At the HSE level, WTeSe (space group P63mc, No. 186) shows a calculated minimum vertical gap between the valence and conduction bands of 1.67 eV and a calculated band gap including spin-orbit coupling of 1.28 eV.
According to r²SCAN, NaB6 (space group Cmmm) has a calculated minimum vertical gap between the valence and conduction bands of 2.14 eV.
At the r2SCAN+rVV10 level, chalcopyrite-type LiPN2 shows a calculated minimum vertical gap between the valence and conduction bands of 5.15 eV.
According to HSE, ordered BeTe0.5Se0.5 (space group P41212, No. 92) has a calculated minimum vertical gap between the valence and conduction bands of 3.31 eV.